Calculated properties

Within rev-vdW-DF2//r²SCAN+rVV10, the etch step *ReO2 + *O → ReO3(g) (the Re is an adatom, and takes O from the terrace) on O-covered Re(0001) (1.0 O atoms per nm² on the terrace) (1.05 nm^2 surface supercell) (remark: not checked against measurements; a higher saddle may lie on the way) is found to have an activation barrier of 1.20 eV and a reverse barrier (from the adsorbed products) of 0.50 eV.

Within optB88-vdW//rev-vdW-DF2, the reaction MoCl4(g) + 4 SiH(CH3)3(g) → Mo(s) + 4 SiCl(CH3)3(g) + 2 H2(g) (remark: this method missed its lab check, putting depositions too far uphill) is found to have an electronic reaction energy of -3.42 eV, a reaction free energy with each gas at 1 bar (200 °C) of -3.72 eV, a reaction free energy with each gas at 1 bar (300 °C) of -3.77 eV and a reaction free energy with each gas at 1 bar (400 °C) of -3.83 eV.

The reaction NH2* + AcOH → OAc* + NH3 (AcOH = acetic acid) on AlN(0001) surface terminated by NH2 on three quarters of the top Al and by NH3 on the remaining quarter (lateral cell area 1.00 nm², under 10 Pa of gas) was studied in transition-state theory on r²SCAN+rVV10 (remark: this method missed its lab check on sticking probabilities; a lower path may exist; the polar slab has an unscreened field; with estimated vibrations), where its log10 of the prefactor of the reaction from the adsorbed state in s⁻¹ (250 °C) equals 12.2 and its log10 of the rate constant of the reaction from the adsorbed state in s⁻¹ (250 °C) equals -14.6.

Within r²SCAN on r²SCAN+rVV10 geometries, an unsupported (100) nanosheet comprising 6 cationic layers of m-HfO2 (P21/c) (HF coverage of 2 per 27 Å² on each side) (remark: not checked against measurements; sensitive to the arrangement of H) is found to have a magnitude of the difference between its faces' vacuum levels of 0.00 eV.

Y5Ni2Bi (space group I4/mcm) (r2SCAN structure) was studied in DFT-r2SCAN, where its product ρλ of resistivity and mean free path (constant mean free path, along a) equals 30.6 ×10⁻¹⁶ Ω m², its product ρλ of resistivity and mean free path (constant mean free path, along c) equals 29.5 ×10⁻¹⁶ Ω m² and its product ρλ of resistivity and mean free path (constant mean free path, from the conductivity's mean over directions) equals 30.2 ×10⁻¹⁶ Ω m².

Within ωB97M-V//ωB97X-D3(BJ), dissociative electron capture by ZnF(NH2) in the gas phase giving ZnF + NH2⁻ (remark: not checked against measurements) is found to have a thermochemical threshold energy at 0 K of 2.85 eV.

Within HSE06 on r²SCAN geometries, an O atom (bonded to 1 In, 1 Ga and 2 Zn at 1.90 to 2.19 Å) in a-InGaZnO4 cooled at a rate of 270 × 10¹² K/s (pristine structure from quench run 1) (remark: such values missed their lab check; a learned potential made the glass) is found to have a quadrupole coupling C_Q of ¹⁷O of 2.70 MHz.

The reaction Mo(CO)6 → Mo(CO)5* + CO at a full inhibitor layer of benzotriazole (bound by benzotriazole + OH* → C6H4N3* + H2O; 2.1 per nm²), less one molecule per cell, on amorphous SiO2 with 4.1 OH per 100 Å² of surface (lateral cell area 1.45 nm², under 10 Pa of gas) was studied in transition-state theory on ωB97M-V//r²SCAN+rVV10 (remark: not checked against measurements; one patch of a glass that a learned potential made; the reference layer relaxed to a lower form; the slab has a lower form; with estimated vibrations), where its Arrhenius activation energy of the reaction from the adsorbed state (250 °C) equals 1.25 eV, its log10 of the rate constant of the reaction from the adsorbed state in s⁻¹ (250 °C) equals 0.8, its log10 of the reverse rate constant in s⁻¹ (250 °C) equals 5.7, its Arrhenius activation energy of desorption of the gaseous product (250 °C) equals 0.20 eV, its log10 of the rate constant of desorption of the gaseous product in s⁻¹ (250 °C) equals 11.6 and its log10 of the reaction probability per collision (250 °C) equals -10.6.

Within r²SCAN+rVV10//rev-vdW-DF2, TiCl3* → TiCl2* + Cl* on Si-terminated TiSi(210) (b < c < a) (remark: this method puts whole depositions too far uphill) is found to have a reaction energy (each species adsorbed separately) of 0.50 eV.

Within PBE0-D3(BJ)//ωB97X-D3(BJ), the gas-phase ion-pair formation e⁻ + InMe2(NC4H8) → InMe2⁻ + NC4H8⁺ (rearranged) + e⁻ (ligand: pyrrolidino) (remark: not checked against measurements) is found to have a thermochemical threshold energy at 0 K of 6.62 eV.

Within r²SCAN+rVV10, Zn and Zr co-doped wurtzite GaN (8.33% and 8.33% of cation sites, respectively) (zero pressure, one Ga40Zn4Zr4N48 SQS) (remark: not checked against measurements) is found to have an electromechanical coupling kt² of 3.6 %.

the fcc Rh(111) / 4 atomic planes of rock-salt ZrN(001) / fcc Rh(111) junction (listed from the bottom up, matched at 5:3:5 surface cells, strained by up to 1.6%, each crystal's close-packed rows turned from the last one's by 14° then 14°, the two leads aligned) was studied in DFT-r2SCAN (remark: an idealized interface), where its interlayer spacing (between the lower Rh and the ZrN) equals 2.61 Å, its shortest Rh-N distance (between the lower Rh and the ZrN) equals 3.05 Å and its shortest Rh-Zr distance (between the lower Rh and the ZrN) equals 2.60 Å.